DFT results

r²SCAN+rVV10 gives TlCdCl3 (Pnma) a formation energy of -1.35 eV/atom.
r²SCAN+rVV10 gives Ti3TaVO11 (P21/m) a formation energy of -3.08 eV/atom.
r²SCAN+rVV10 gives Pa2CCl (0001) (R-3m) a work function of 4.26 eV.
HSE06+D3 gives (NH4)8(BrO4)(IO4)7 (C2) a magnetic moment of 0.00 μB/atom.
r2SCAN meta-GGA predicts that Dy10TiSi9O34 (Cm) has a volume of 13.3 Å³/atom.
r2SCAN meta-GGA gives Ca7Ag24BeF48 (010) (Cm) a surface energy of 0.39 J/m2.
learned potential, on a structure that it relaxed and DFT didn't gives OsPd11Au4Sn16 (110) (C2/m) an adsorption energy of H by a learned potential, on a structure that it relaxed and DFT didn't of -0.33 eV, an adsorption energy of S by a learned potential, on a structure that it relaxed and DFT didn't of -0.75 eV and an adsorption energy of H less that of S by a learned potential, on a structure that it relaxed and DFT didn't of 0.42 eV.
the study of a defect in DD-RSH-CAM (with r²SCAN's lattice and size correction) gives a S vacancy in KLiS (P4/nmm) a defect's donor level by DD-RSH-CAM, below the conduction-band bottom of 1.74 eV and a defect's deepest level by DD-RSH-CAM, from the nearer band edge of 2.42 eV.
r²SCAN+rVV10 predicts that Sc3Zr6Ga2Ge6Te (Pnma) has a shear modulus of 58 GPa and a Young's modulus of 149 GPa.
r²SCAN+rVV10, for its lowest face predicts that Sr4Th3Sn2As8 (R-3m) has a surface energy of 0.37 J/m² and an ionisation energy of the face of 4.78 eV.
r2SCAN meta-GGA gives Co8Ir15Zn9 (P-6m2) a magnetic moment of 0.00 μB/atom.
r²SCAN+rVV10 predicts that In2Te2Se (Cc) has a shear modulus of 13 GPa and a Young's modulus of 32 GPa.
HSEsol predicts that Cs7Pt4AuBr8Cl16 (Cmm2) has a magnetic moment of 0.00 μB/atom.
r2SCAN meta-GGA gives FeCr3N4 (P4/mmm) a largest atomic moment of 3.54 μB, a magnetisation of 0.00 T and a lead of parallel spins over the best other order of -190 meV per magnetic atom.
r2SCAN meta-GGA predicts that a neutral O vacancy in K3Sr5Ge4Ta4O24 (P4/mmm) has a change of the net moment by a vacancy of 0.00 μB.
r²SCAN+U+rVV10 gives the (311) surface of Cu2O3 (Fdd2) (remark: may be polar) a surface energy of 1.12 J/m2.